Simulation summary

According to HSE06 hybrid DFT, In_Si in zincblende GeSi has a d_min(In–Ge), q = 0 of 2.52 angstrom and an off-center distance of the In dopant, charge state 0 of 0.03 angstrom.